DFT results

compound; symmetry; case; theory; magnesium Bader net charge at a total defect charge of -1 [e]
GaAl3P4; P-43m; Mg on Al's site, an ordered alloy; r2SCAN meta-GGA; 1.61